Calculated properties

formula	symmetry	case	functional	remark	result	experimental value
MgZnO2	R3m	+1.2% biaxial strain in the (0001) plane	DFT (r2SCAN)	-	static dielectric constant κ 7	-
aluminum nitride (AlN)	-	-1% isotropic strain within the (0001) plane	DFT (PBE)	-	lattice constant a 3.101 angstrom; unit-cell edge length c 5.051 angstrom; theoretical density 3.236 g/cc; average distance from each atom to its closest neighbor 1.892 angstrom; shortest bond length from N to its first coordination sphere 1.892 angstrom; first-shell N bond distance (max.) 1.913 angstrom	unstrained AlN (hexagonal, P63mc): density 3.26 g/cm³ (theoretical); unstrained AlN (wurtzite, P63mc): a = 3.111, c = 4.978 Å (bulk macrocrystals)
BaZrAl8	C2/m, no. 12	-	DFT (r2SCAN)	-	E_form -0.2 eV per atom	-
VMn2Tl	Fm-3m, no. 225	lattice fixed to that of VMn2Al	DFT (r2SCAN)	doubtful	C12 171.9 GPa; C44 97.53 GPa; largest local magnetic moment (spin contribution) 3.320 μ_B; ν (Hill average) 0.378; longitudinal sound velocity vl (polycrystalline) 4.753 km s⁻¹; polycrystalline shear wave velocity 2.103 km s⁻¹	-
geikielite (magnesium titanate)	R-3, no. 148	-	PBE0	-	calculated electronic band gap 5.9 eV	band gap 3.7 eV (geikielite)
AlB3As4	Imm2	-	DFT (LDA)	-	atomic volume 19 Å3/atom	-
KCuH2O2	C2, no. 5	at 10 GPa	DFT (PBEsol)	-	effective mass of electrons 0.72 m_0	-
PbMgSeTe	R3m	-	DFT (PBEsol)	-	effective mass of electrons 0.22 m_0	-